{"formula": "a-Al2O3/a-SiO2 stack", "case": "Si atom (bonded to 3 O at 1.62 to 1.63 Å and 1 Si at 2.44 Å; 1.2 Å from the defect's centre; 5.6 Å into the amorphous SiO2 from the interface) at an O vacancy (charge 0; 4.8 Å into the amorphous SiO2 from the interface) in a stack", "xc": "HSE06 ΔSCF", "remark": "atoms' shifts narrowly missed their lab check; one small model of the interface; the frozen core made Si's shifts 12% too large in test molecules", "silicon 2p binding energy minus its average over the interior of the amorphous SiO2 lacking the defect [eV]": -0.55}
{"formula": "O interstitial in amorphous In-Ga-Zn-O (In:Ga:Zn = 5:1:6)", "case": "at a site where it rests at charge 0 as a peroxide ion, with O bonded to Zn at 1.97 Å, Zn at 1.99 Å, and O bonded to In at 2.15 Å, In at 2.24 Å", "xc": "HSE06", "remark": "a learned potential made the glass; not checked against measurements, and a related check on crystals missed; a single hole may be bound too weakly; one site in one model; includes a lasting rearrangement of the glass; a lower form of another sort isn't counted", "(-/2-) CTL below the CBM [eV]": 1.32, "(-/2-) CTL above the VBM [eV]": 0.90}
{"formula": "(OH + H)/Si(100)-(2×1) at one pair per dimer with all OH along the same edge of the row", "case": "reaction O-H* + O-SiH3* → (O)2SiH2* + H2 (later ligand exchange; following O-H* + SiH3(NiPr2) → O-SiH3* + HNiPr2; the grafted Si is bonded to one O of the surface), 1.18 nm² cell", "xc": "transition-state theory on rev-vdW-DF2//r²SCAN+rVV10", "remark": "r2SCAN+rVV10 missed its lab check on barriers; may be largely strain", "log10 of the first-order rate constant for barrier crossing in 1/s at 100 °C": -8.2, "log10 of the first-order rate constant for barrier crossing in 1/s at 200 °C": -4.2, "log10 of the first-order rate constant for barrier crossing in 1/s at 300 °C": -1.5, "log10 of the first-order rate constant for barrier crossing in 1/s at 400 °C": 0.3}
{"formula": "β-phase ZrF4(100) with a single added ZrF4 unit", "case": "ligand transfer F* + SOCl2 → Cl* + SOFCl, which hands Cl to the added Zr atom (originally bonded to 6 F), 1.54 nm² cell", "xc": "RPBE//r²SCAN+rVV10", "remark": "not checked against measurements", "ΔE_ads before reaction (negative if bound) [eV]": 0.51, "ΔE_rxn (separated reactants → separated products) [eV]": 0.39, "final-state energy before desorption, relative to the separated reactants [eV]": 0.69, "E_des of the gaseous product [eV]": -0.30}
{"formula": "Ni(CO)4 adsorbed on Si-terminated NiSi2(111) precovered with 15.6 Ni per nm²", "case": "1.15 nm² cell", "xc": "rev-vdW-DF2", "remark": "an adsorbed state may be short-lived; it may split as it lands", "minimum Ni-Ni bond length between adsorbate and surface [Å]": 2.58, "minimum adsorbate–surface C–Ni distance [Å]": 1.84, "minimum adsorbate–surface O–Ni distance [Å]": 2.08, "longest nickel-carbon bond length in the adsorbate [Å]": 1.94, "longest carbon-oxygen bond length in the adsorbate [Å]": 1.21}
{"formula": "monolayer h-BN", "case": "reaction ZnEt2 → ZnEt* + Et* (dissociative adsorption), 1.35 nm² cell", "xc": "r²SCAN+rVV10", "surface-normal dipole change per cell (outward positive), from the surface before the step to the adsorbed products [e Å]": 0.31}
{"formula": "the reaction Cu(P(CH3)3)(Cp)* → Cu(Cp)* + P(CH3)3* on Al-terminated θ-CuAl2(001) precovered with 15.9 Al per nm²", "case": "1.83 nm² cell", "xc": "optB88-vdW//rev-vdW-DF2", "remark": "the same calculation in rev-vdW-DF2 missed its lab check on clean surfaces' barriers; an adsorbed state may be short-lived", "reaction barrier measured from the adsorbed reactant [eV]": 0.38}
{"formula": "a free-standing (001) film of 6 cation layers cut from polar orthorhombic (Pca21) ZrO2", "case": "polar axis c, 1×2 cell, with 2 × (OH⁻ added on the positive face and H⁺ added on the negative face), doped with 2 La for Zr and 1 O vacancy per 53 Å² cell, dopants in the outermost cation layer at the polarization's positive face", "xc": "one-shot HSE06 on r²SCAN+rVV10 orbitals and geometries", "remark": "the same calculation in r2SCAN+rVV10 missed its lab check; the doped film is only metastable with the dopants in the middle; includes a rearrangement of a face with the dopants in the middle", "E_seg(La) relative to mid-slab sites (negative if the segregated site is preferred) [eV per La]": -0.762}
{"formula": "Ru(acac)2(CO)2 adsorbed on Al-terminated RuAl(100) precovered with 14.9 Al per nm²", "case": "1.61 nm² cell, acac: acetylacetonate", "xc": "RPBE//rev-vdW-DF2", "remark": "the same calculation in rev-vdW-DF2 missed its lab check on clean surfaces; the program warned about an electronic state; an adsorbed state may be short-lived; the layer is metastable", "adsorption energy E_ads (negative = bound) [eV]": 0.52}
{"formula": "insertion channel of the gas-phase GeH2 + Al(CH3)2Cl reaction leading to Al(GeH2CH3)(CH3)Cl", "xc": "CCSD(T)//ωB97X-D3(BJ)", "ΔH_rxn at 298 K [kJ mol⁻¹]": -168.8}
{"formula": "unsupported (011) nanosheet comprising 8 cationic layers of orthorhombic Pca21-Hf0.5Zr0.5O2", "case": "polar axis c, Hf and Zr in alternate planes, with 1 × (O replaced by NH) on each face per 37 Å² cell", "xc": "r²SCAN+rVV10", "remark": "not checked against measurements; it may have no barrier to the lower form; only metastable", "cation layer 1–2 spacing (numbering from the +P face) [Å]": 1.388, "cation layer 2–3 spacing (numbering from the +P face) [Å]": 2.008, "cation layer 3–4 spacing (numbering from the +P face) [Å]": 1.726, "cation layer 4–5 spacing (numbering from the +P face) [Å]": 2.019, "cation layer 5–6 spacing (numbering from the +P face) [Å]": 1.550, "cation layer 6–7 spacing (numbering from the +P face) [Å]": 1.940}
{"formula": "In2O3(111) (bixbyite, clean surface)", "case": "surface In atom (bonded to 5 O, and to Cl of the adsorbate; 0.9 Å below the adsorbate-free surface's top heavy atom; one of 2 alike) beside reacted Cl2 (split into Cl (on O) and Cl (on In)), coverage 0.56 per nm²", "xc": "HSE06 ΔSCF on r²SCAN+rVV10 geometries", "remark": "its lab check passed, but had no case like this; its calibration, in a metal, may not carry over; other products may be lower", "In 3d5/2 core ionization energy (relative to the vacuum level of the surface with no adsorbate, calibrated using one experimental peak) [eV]": 449.62}
{"formula": "near-interface O interstitial in the o-Hf0.5Zr0.5O2(100)/a-SiO2 stack", "case": "0.8 Å into the amorphous SiO2 from interface 2, bonded to 1 O + 1 Si at charge +2, bonded to 1 Hf + 2 Si at charge -2", "xc": "r2SCAN", "remark": "one site in one model; not converged with the cell's size; the same calculation in HSE06 missed its lab check", "U_eff = E(q+1) + E(q−1) − 2E(q) at q = -1 [eV]": -0.75}
{"formula": "gallium zinc oxide (amorphous, 2 Ga per 1 Zn)", "case": "O atom (of those within 4 Å) whose 1s level changes most at an O vacancy (charge +2)", "xc": "LAK with a full core hole on r²SCAN geometries", "remark": "such values missed their lab check; a learned potential made the glass; some sites include a lasting rearrangement of the glass", "O K-edge XAS onset energy averaged over the 9 sites coordinated by 3 Ga (at a cross section of 0.25 Mb, broadened by 1 eV, aligned to the experimental ZnO peak) [eV]": 532.63, "average O K-edge NEXAFS onset energy (3 sites each bonded to 3 Ga and 1 Zn, 0.25 Mb cross-section criterion, 1 eV broadening, aligned using the experimental ZnO peak) [eV]": 532.53, "average O K-edge NEXAFS onset energy (3 sites each bonded to 1 Ga and 3 Zn, 0.25 Mb cross-section criterion, 1 eV broadening, aligned using the experimental ZnO peak) [eV]": 532.11, "centroid of the O K-edge X-ray absorption spectrum between 528 and 548 eV, broadened by 1 eV, aligned to the experimental peak of ZnO and averaged over 34 sites [eV]": 538.63, "O K-edge absorption centroid (528–548 eV, 1 eV broadening, calibrated to the measured ZnO peak, minimum over 34 sites) [eV]": 538.29, "centre of gravity of the oxygen K-edge X-ray absorption from 528 to 548 eV, with 1 eV broadening and the energy scale set by the measured ZnO peak, largest of 34 site values [eV]": 539.12}
{"formula": "amorphous HfO2 with 6.7 OH groups/nm²", "case": "surface Hf atom (bonded to 6 O, and to Cl of the adsorbate; 1.4 Å below the adsorbate-free surface's top heavy atom) beside intact adsorbed SiMe2Cl2, coverage 0.84 per nm²", "xc": "r²SCAN+rVV10", "remark": "one small patch, and a learned potential made the glass; at best metastable, as a reacted form is lower; a bond of the surface opens", "shortest Hf-O bond distance [Å]": 2.02, "longest Hf-O bond distance [Å]": 2.22, "surface–adsorbate Hf–Cl bond length [Å]": 2.79}
{"formula": "low-cristobalite SiO2(101) (single-silanol coverage: 4.9 nm⁻²)", "case": "band of the O-H stretch of hydrogen-bonded OH bonded to Si (the lower in wavenumber of 2 such; one mode per cell) at the reacting site after the step Hf-O-H* + InMe3 → Hf-O-InMe2* + CH4 (earlier: HfCl4 binds at O-H and loses Cl as HCl, then H2O replaces the grafted group's Cl with OH, releasing HCl (three times)), 1.6 nm² cell", "xc": "rev-vdW-DF2", "remark": "such values missed their lab check in r2SCAN+rVV10; the product may have lower forms", "vibrational frequency in the harmonic approximation [cm^-1]": 2860}
{"formula": "single adsorbed titanium atom on (0001)-oriented ruthenium strained 3% in biaxial tension", "xc": "r²SCAN+rVV10", "remark": "this method missed its lab check on metal adatoms", "E_ads (vs. isolated atom, negative = bound) [eV]": -6.002}
{"formula": "non-crystalline In–Ga–Zn oxide with [In]:[Ga]:[Zn] = 2:3:1", "case": "Ga atom (bonded to 4 O; 3.43 Å from the defect) at an O vacancy (charge 0; the missing O was bonded to 1 In, 2 Ga and 1 Zn; nearest metals In at 1.6 Å, Ga at 1.7 Å, Ga at 2.3 Å, Zn at 2.8 Å and Ga at 3.4 Å)", "xc": "r2SCAN", "remark": "such values missed their lab check; a learned potential made the glass", "C_Q (e²qQ/h) of ⁷¹Ga [MHz]": 17.2, "η_Q": 0.75}
{"formula": "P-4m2 phase of Si3Ge with zinc substituted for 2.08% of its silicon atoms (7.5×10²⁰ dopants per cm³)", "case": "ordered alloy, periodic array of neutral dopants, site beside 2 Si and 2 Ge, at the undoped r2SCAN lattice, site symmetry mm2, no spin-orbit coupling", "xc": "HSE06 on r²SCAN geometries", "remark": "not checked against measurements; another form is close in energy, and other methods may prefer it", "Γ→Z conduction valley energy at fraction 0.33 relative to the conduction band edge (undoped host) [eV]": 0.179, "change on doping of the conduction-band valley energy at 0.33 from Γ to Z relative to E_C [eV]": 0.006}
{"formula": "rutile tin(IV) oxide", "sg": "P42/mnm", "case": "ruthenium hopping between interstitial positions, path: the lowest for long-range travel, charge +2", "xc": "PBEsol", "remark": "a change of spin could lower the barrier; a rival form or path lies close; not checked against measurements", "migration volume ΔV_m = ∂E_m/∂P [Å3]": 2.3}
{"formula": "clean AlAs(001)-c(4×4)β", "case": "reaction InCl(g) → InCl* (adsorption of a growth species), 1.28 nm² cell", "xc": "r²SCAN+rVV10", "remark": "a bond of the slab itself opens; its k-points omit Γ, so the gap may be too wide", "calculated E_g of the thin slab (surface states included) before adsorption [eV]": 1.17, "calculated slab band gap with the molecule adsorbed [eV]": 0.57}
{"formula": "superlattice of alternating (001) layers of anatase TiO2 and SiO2", "case": "2 and 1 cation planes in turn, stress-free, space group C2/c", "xc": "r²SCAN+rVV10", "remark": "not checked against measurements", "calculated band gap E_g [eV]": 2.50}
{"formula": "interstitial H in amorphous In-Ga-Zn oxide (In:Ga:Zn = 4:1:1)", "case": "174-atom sample no. 7", "xc": "HSE06 (relaxed in HSE06) + transition-state theory with r²SCAN prefactors", "remark": "a learned potential made the glass; the activation energy is too high, to judge by measurements; corrected for the glass's own relaxation", "activation energy of diffusion for the defect in the +1 charge state, 100–400 °C [eV]": 0.91, "common logarithm of the pre-exponential diffusion constant D₀ in cm² s⁻¹, charge state +1, 100 to 400 °C": -1.9}
{"formula": "bare (1-102)-oriented α-Al2O3 surface", "case": "etch step *AlF + HF(g) → *AlF-F + H (on 1 O), where F is shared with Al (HF splitting its H-F bond; once the site has reacted with 1 HF), 1.22 nm² cell", "xc": "HSE06-D3(BJ)//r²SCAN+rVV10", "remark": "not checked against measurements", "product energy minus the sum of the isolated reactant energies [eV]": -1.05}
{"formula": "a 3-atom Re cluster on W(110), with half a layer of O in threefold hollows (2×1)", "case": "lowest form found, including any reaction with the surface", "xc": "RPBE", "remark": "the same calculation in r2SCAN+rVV10 missed its lab check; it reacts with the surface, and a lower structure may well be missing", "energy per atom to break the cluster up completely into isolated adatoms on the surface [eV]": 1.79, "formation energy per atom with respect to bulk metal [eV]": 1.26, "E_b/n relative to isolated gas-phase atoms (positive = bound) [eV]": 5.79}
{"formula": "gas-phase oxidative addition Ru(PhEt) + H2S → RuH(PhEt)(SH)", "case": "PhEt: ethylbenzene", "xc": "ωB97M-V//ωB97X-D3(BJ) (ωB97X-V for some structures)", "remark": "this method missed its lab check on activation energies", "Δ‡H at 298 K (triplet PES, referenced to separated reactants) [kJ mol⁻¹]": -80.1}
{"formula": "reaction Si3H8* + F* → SiH3SiH2SiH2* + HF* on Si/Ti-terminated C54-TiSi2(131) (axes a < b < c)", "xc": "harmonic transition-state theory on RPBE//rev-vdW-DF2", "remark": "only an estimate, as no saddle converged; further bonds break past the saddle", "log₁₀(k_1/s⁻¹), forward step, per site with θ = 1 for each adsorbed reactant, T = 200 °C": -6.6, "log₁₀(k_1/s⁻¹), forward step, per site with θ = 1 for each adsorbed reactant, T = 300 °C": -3.0, "log₁₀(k_1/s⁻¹), forward step, per site with θ = 1 for each adsorbed reactant, T = 400 °C": -0.5}
{"formula": "amorphous In-Ga oxide (In:Ga = 1:2)", "case": "O atom (bonded to 1 In and 2 Ga; 3.30 Å from the defect) at an O vacancy (charge 0; the missing O was bonded to 2 In and 1 Ga; nearest metals Ga at 1.6 Å, In at 1.7 Å, In at 2.7 Å, In at 2.9 Å and Ga at 3.4 Å)", "xc": "r2SCAN", "remark": "such values missed their lab check; a learned potential made the glass", "C_Q (e²qQ/h) of ¹⁷O [MHz]": 5.97, "η_Q": 0.35}
{"formula": "SiCl4(ad) → SiCl3(ad) + Cl(ad) on Ni/Si-terminated NiSi(111) precovered with CO at 6.9 × 10¹⁴ cm⁻²", "case": "1.16 nm² cell", "xc": "harmonic transition-state theory on optB88-vdW//rev-vdW-DF2", "remark": "the same calculation in rev-vdW-DF2 missed its lab check on clean surfaces' barriers; the surface itself rearranges; may be too fast, as any rise to the separated fragments isn't counted", "log10 k_f(200 °C) in s⁻¹": -6.4, "log10 k_f(300 °C) in s⁻¹": -3.2, "log10 k_f(400 °C) in s⁻¹": -0.9, "log10(reaction probability per collision from the gas) at 300 °C, site blocking by the layer ignored": -13.3}
{"formula": "the reaction Al(CH3)2Cl* → Al(CH3)2* + Cl* on Al-terminated γ-TiAl(110) precovered with 17.5 Al per nm²", "case": "1.37 nm² cell", "xc": "harmonic transition-state theory on rev-vdW-DF2", "remark": "this method missed its lab check on clean surfaces' barriers; may be too fast, as any rise to the separated fragments isn't counted", "log10 of the reaction probability per incident gas molecule at 300 °C": 0.0}
{"formula": "gas-phase ligand exchange Cu(hfac)(cod) + BH3 → CuH(cod) + BH2OC(CF3)(CHC(CF3)(O))", "case": "cod: 1,5-cyclooctadiene, hfac: hexafluoroacetylacetonate", "xc": "PBE0-D3(BJ)//ωB97X-D3(BJ)", "remark": "not checked against measurements", "ΔH_rxn at 298 K [kJ mol⁻¹]": 24.9}
{"formula": "bare germanium (001) wafer surface, 2×1 reconstructed", "case": "reaction SnH4(g) → SnH3* + H* (dissociative adsorption) at the two atoms of one dimer (bare Ge and bare Ge), 2.56 nm² cell", "xc": "HSE06-D3(BJ)//r²SCAN+rVV10", "remark": "r2SCAN+rVV10 missed its lab check on barriers; a barrierless path may exist", "forward reaction barrier from the adsorbed state [eV]": 0.21, "E_TS relative to separated reactants [eV]": -0.41, "E_a,rev [eV]": 1.59}